Computed values

DFT-PBE gives CHf in P6₃/mmc an atomic volume of 15 A^3/atom.

DFT-PBE gives the neutral Bi vacancy (VBi) in Bi₂Mo₃Zr₃ in R32 (32 atoms per supercell, pure elements as reference) a defect formation energy of 2.9 eV.

DFT-PBE predicts that BiO₂Y₂ in I4/mmm (ε_biaxial = -0.75%, strain plane (001) in the ordered-cell basis) has a DOS within ~0.4 eV of EF of 0.115 states/eV per atom.

DFT (LDA) gives the neutral Ge vacancy (VGe) in GeHfO₄ in C2/c (24-atom host supercell) a calculated maximum gap around the Fermi energy of 3.502 eV and a calculated E_LUMO − E_HOMO of 0.146 eV.

DFT-PBE gives the (100) surface of GeSi₃TaTi in C2 (8.5 Å thick layer) a surface energy per unit area of 1.8 J/m2.

AM05 gives Bi incorporated on the Zr sublattice (BiZr) (site 1 of 2) in ordered Hf₀.₂₅Zr₀.₇₅O₂ in Pmm2 (1 out of 6) a total magnetic moment per cell of 0.958 μ_B and a max. atomic spin moment ms of 0.133 μ_B.

PBE+D3(BJ) predicts that In2TeSe in P1 has a calculated maximum gap around the Fermi energy of 0.433 eV and a calculated E_LUMO − E_HOMO of 0.433 eV.

DFT-PBE predicts that a sheet of CuO (remark: doubtful: the average over energy may be far from the value at the Fermi level itself, and can even change the other way) has a DOS within ~0.4 eV of EF of 0.435 states/eV per atom.

MACE-MPA-0 (machine-learned potential) predicts that ScCu2InO4 in P-3m1 has a G_VRH of 36.15 GPa, an E_Hill of 98.78 GPa, a C11 of 175.5 GPa, a C12 of 71.13 GPa, a C13 of 86.01 GPa and a C33 of 316.1 GPa.

DFT (LDA) predicts that the (100) surface of CoFeNi in Imm2 (4.8 Å thick layer) has a vacuum work function of 4.7 eV.

revPBE+D3(BJ) predicts that Si incorporated on the As sublattice (SiAs) in As₂Li₂Mg₃S in P4/mmm (1 out of 8) (remark: doubtful: it includes the strain energy of another functional's geometry) has a substitution energy of 2.1 eV.

DFT-PBE predicts that Ga substituting for Sn in Li2ZnSnS4 in I-4 (1 in 4) has a substitution energy of 0.7 eV.

PBE+D3(BJ) predicts that a nanosheet of CTeW in Cmc2₁ (1-layer-thick film) has an E_form of 0.6 eV/atom.

DFT-PBEsol predicts that ordered Mg₀.₅Zn₀.₅O in Pmc2₁ has an a-axis length of 3.272 angstrom, a cell length b of 5.613 angstrom and a lattice constant c of 5.163 angstrom.

DFT-PBEsol predicts that the neutral B vacancy (VB) in BSnTi₂ in P6₃/mmc (32 atoms per supercell, pure elements as reference) has a defect formation energy of 2.0 eV.

DFT-PBEsol predicts that the (001) surface of PbWS4 in I41/a (3.9 Å film) has a surface energy per unit area of 0.1 J/m2.

DFT-PBEsol gives the (001) surface of Co in Fm-3m (8.7 Å film) a calculated band gap Eg of 0.0 eV. Experiment gives bulk Co (A1, Fm-3m) a band gap of 0 eV (metallic, no gap).

DFT-PBEsol predicts that As incorporated on the Te sublattice (AsTe) (3-fold site) in ReS₂SnTe₂ in Imm2 (doped with 8.33% arsenic) has a DOS within ~0.4 eV of EF of 0.367 states/eV per atom.

DFT-PBEsol predicts that the (010) surface of MnNb in Cmmm (11.1 Å thick layer) has a vacuum work function of 4.5 eV.

DFT-PBEsol gives CsRbH2 in P4/mmm an εs of 11.

DFT-PBE gives the (112̄0) surface of ordered In₀.₅Ga₀.₅P₀.₅As₀.₅ in R3m (4.1 Å thick layer) an ionisation energy of 5.3 eV.

DFT-r2SCAN predicts that the (001) surface of MgO in Fm3̄m (8.4 Å thick layer) has an ionisation energy of 5.5 eV. In experiments on MgO (Fm-3m), the ionisation energy is 6.7 eV (MIES).

DFT (LDA) predicts that AlTa in Cmmm has a DOS within ~0.2 eV of EF of 0.356 states/eV per atom and an average Fermi velocity of 5.614 10⁵ m/s.

DFT-PBE predicts that a thin (100)-oriented layer of ordered Hf₀.₅Ti₀.₅O₂ (roughly 12 angstroms thick, using the ordered phase's crystallographic axes, outermost oxygen atoms replaced by selenium) has an ionisation energy of 6.0 eV.